{"formula": "kotulskite (palladium monotelluride)", "case": "+2.4% biaxial strain in the (10-10) plane, other dimensions held", "xc": "PET-MAD-S 1.6 (machine-learned potential)", "softest optical mode frequency at q = 0 (negative if unstable) [cm⁻¹]": 47.53}
{"formula": "Cu2In4SbAsTe4", "sg": "C222", "xc": "PET-MAD-S 1.6 (machine-learned potential)", "formation energy from the elements [eV/atom]": -0.34}
{"formula": "trigonal InB3P2As2", "sg": "P3m1", "xc": "r²SCAN+D3(BJ)-ATM+SOC", "formation energy from the elements [eV/atom]": -0.15}
{"formula": "BiMoN3", "sg": "Cmcm", "case": "-2% biaxial strain in the (001) plane", "xc": "GGA-PBEsol", "E(ε) − E(0) [meV atom⁻¹]": 9.829, "average of the two in-plane principal stresses (tension taken as positive) [GPa]": -5.926}
{"formula": "Si5CGe4", "sg": "I-4m2", "case": "at 6 GPa", "xc": "r²SCAN", "lattice parameter a [Å]": 3.678, "c-axis lattice parameter [Å]": 26.21, "volumetric mass density [g cm⁻³]": 4.149, "mean NN distance [Å]": 2.237, "minimum first-shell distance around C [Å]": 2.065, "longest C bond length in the first coordination shell [Å]": 2.065}
{"formula": "Cs3OI", "sg": "Pm-3m", "xc": "r²SCAN", "calculated band gap Eg [eV]": 0.90}
{"formula": "triclinic Cu2Hg2Sc2TeS5", "sg": "P1", "xc": "HISS+SOC", "me* [m0]": 0.34}
{"formula": "rhombohedral Cs4BeBi2", "sg": "R-3m", "xc": "PET-OMat-S+D3(BJ) (machine-learned potential)", "volume [Å³ per atom]": 51.2}